Compound  Symmetry  System  Theory  Remark  Result
RbKBi2O6  R3  gap: HSE06, wavelength: 589, thickness: 500  r²SCAN with independent particles and HSE06's gap  -  polarization anisotropy of the absorption onset 0.33 eV; abs. coeff. (589 nm) 0.00 per μm; photovoltaic efficiency limit for an absorber thickness of 500 nm 6.0 %; high-frequency dielectric constant ε∞ in the independent-particle approximation 3.82
YAgSn2  P4/mmm  -  r2SCAN meta-GGA  -  formation energy from the elements -0.4 eV per atom
actinium trihydride  Fm-3m  (111) surface plane  r²SCAN+rVV10  -  IP 3.6 eV
1000 °C-grown Si with 10^18/cm³ Ga doping  -  -  VASP (PBEsol)  an upper limit  log10 of the compensating charge concentration in cm⁻³ 12
ThRh2P2  P4/nmm  -  GGA-PBEsol  -  density 10.19 g/cm3; DOS at the Fermi level 0.64 per eV per atom
ScGaO3  P6_3cm  -  r2SCAN meta-GGA  -  magnetization M 0.0 μB/atom
HfPtGe  Pnma  (210) surface plane  r2SCAN meta-GGA  -  workfunction 4.4 eV
Li2TiO3  Cmc21  -  r2SCAN meta-GGA  -  ε∞ (r2SCAN) 3.24